Y substituting for Hf paired with an O vacancy at the 180° domain wall on (110) in polar orthorhombic (Pca2₁) Hf₀.₅Zr₀.₅O₂, tetragonal pattern inverted, polar layers aligned, layer-by-layer cation ordering along c, defect charge q = +1, located at (0, 0, 0) and (0.25, -0.25, 0.25) of the non-polar parent cell, 3-coordinate O site, one defect per 74 Å² of wall, oxygen crossing the cation plane as the wall moves by HSE06 on r²SCAN+rVV10 geometries (remark: not checked against measurements; depends on the cell's width) -> ΔE‡ for motion of the undefected domain wall, same area of wall 0.283 eV
La in place of Hf at the 180° domain wall on (010) in polar orthorhombic (Pca21) HfO2, with the tetragonal pattern reversed and the polar layers in register, which is locally Pbca, at -2% biaxial strain across the polar axis, charge -1, defect at (0, 0, 0) of the non-polar parent's cell, one defect per 52 Å² of wall, wall moving with oxygen crossing the cation plane by r²SCAN on r²SCAN+rVV10 geometries (remark: not checked against measurements) -> ΔE‡ for motion of the undefected domain wall, same area of wall 0.758 eV
substitutional magnesium at the Hf site in the 180° polarization domain wall lying on (100) in Pca2_1 HfO₂, defect of charge -2 at (0, 0, 0) in paraelectric parent coordinates, one per 51 Å² of wall, tetragonal pattern unreversed, polar layers unshifted, oxygen staying within its cation tetrahedron as the wall advances by r²SCAN+rVV10 (remark: not checked against measurements; depends on the cell's width) -> ΔE‡ for motion of the undefected domain wall, same area of wall 0.308 eV